Simulation summary

C8H6N2O3 in P21/c
functional: r2SCAN+rVV10
mean Bader basin volume (C): 8.7 Å³
mean Bader basin volume (H): 4.2 Å³
mean Bader basin volume (O): 16.4 Å³
mean Bader basin volume (N): 13.6 Å³

Ba(ClO4)2 (barium perchlorate) in No. 70
functional: r²SCAN
mean Bader basin volume (Ba): 23.7 Å³
mean Bader basin volume (Cl): 5.2 Å³
mean Bader basin volume (O): 14.8 Å³

MgAg2AsSe4 in No. 82
functional: r2SCAN+rVV10
mean Bader basin volume (Ag): 23.6 Å³
mean Bader basin volume (Mg): 7.0 Å³
mean Bader basin volume (As): 20.7 Å³
mean Bader basin volume (Se): 33.7 Å³

Ag2BaF8 in No. 97
functional: r²SCAN
mean Bader basin volume (Ag): 14.4 Å³
mean Bader basin volume (Ba): 25.0 Å³
mean Bader basin volume (F): 15.7 Å³

Mn3CrN in No. 31
functional: r²SCAN
mean Bader basin volume (Cr): 13.4 Å³
mean Bader basin volume (Mn): 12.9 Å³
mean Bader basin volume (N): 9.9 Å³

RbSrF3 (rubidium strontium fluoride) in No. 127
functional: r²SCAN
mean Bader basin volume (Rb): 28.0 Å³
mean Bader basin volume (Sr): 16.8 Å³
mean Bader basin volume (F): 18.7 Å³

PdNaKH4 in No. 119
functional: r²SCAN
mean Bader basin volume (K): 20.7 Å³
mean Bader basin volume (Na): 11.3 Å³
mean Bader basin volume (Pd): 28.9 Å³
mean Bader basin volume (H): 12.3 Å³

SrIn6Sn2 in P-3m1
functional: r²SCAN
mean Bader basin volume (Sr): 20.8 Å³
mean Bader basin volume (In): 27.0 Å³
mean Bader basin volume (Sn): 33.2 Å³

La3Zn4Ge2 in C2/m
functional: r²SCAN
mean Bader basin volume (La): 23.7 Å³
mean Bader basin volume (Zn): 20.6 Å³
mean Bader basin volume (Ge): 27.9 Å³

IrFe4Ta in No. 216
functional: r²SCAN
mean Bader basin volume (Ta): 13.6 Å³
mean Bader basin volume (Fe): 11.1 Å³
mean Bader basin volume (Ir): 19.6 Å³

TaSrRbSe4 in No. 11
functional: r2SCAN+rVV10
mean Bader basin volume (Rb): 29.0 Å³
mean Bader basin volume (Sr): 20.0 Å³
mean Bader basin volume (Ta): 15.8 Å³
mean Bader basin volume (Se): 40.3 Å³

MgBaS2 in No. 63
functional: r2SCAN+rVV10
mean Bader basin volume (Ba): 26.7 Å³
mean Bader basin volume (Mg): 6.1 Å³
mean Bader basin volume (S): 35.6 Å³

SnZn4La5 in No. 123
functional: r²SCAN
mean Bader basin volume (La): 25.7 Å³
mean Bader basin volume (Zn): 27.1 Å³
mean Bader basin volume (Sn): 36.2 Å³

Pt3Y in No. 194
functional: r²SCAN
mean Bader basin volume (Y): 12.3 Å³
mean Bader basin volume (Pt): 18.9 Å³

κ-Mo4Zr9P
functional: r²SCAN
mean Bader basin volume (Zr): 18.9 Å³
mean Bader basin volume (Mo): 23.0 Å³
mean Bader basin volume (P): 24.4 Å³

Hf2Bi in I4/mmm
functional: r²SCAN
mean Bader basin volume (Hf): 19.9 Å³
mean Bader basin volume (Bi): 28.6 Å³